HfTaSnTe6 in #156 (uniaxial strain ∥ [11-20]: +3%, transverse dimensions constant) was studied in r2SCAN+D3(BJ), where its density of states within about 0.2 eV of the Fermi level equals 0.419 states/eV per atom, its energy relative to the unstrained cell equals 6.452 meV/atom and its uniaxial stress, positive in tension equals 2.210 GPa.